Calculated properties

hexagonal Y<sub>3</sub>CoAl<sub>3</sub>Si<sub>2</sub> in P-62m by rVV10 → lowest optical phonon at the zone centre (negative if imaginary) 135.4 cm⁻¹
hexagonal VW<sub>2</sub>AlC<sub>2</sub> in P6<sub>3</sub>/mmc by PET-OMat-S (machine-learned potential) → lowest optical phonon at the zone centre (negative if imaginary) 45.30 cm⁻¹
monoclinic C<sub>7</sub>H<sub>3</sub>F<sub>2</sub>As in P2<sub>1</sub>/m by rVV10 → lowest optical phonon at the zone centre (negative if imaginary) 26.95 cm⁻¹
orthorhombic Os<sub>2</sub>BC<sub>3</sub> in Fmm2 by DFT-PBEsol → lowest optical phonon at the zone centre (negative if imaginary) 107.6 cm⁻¹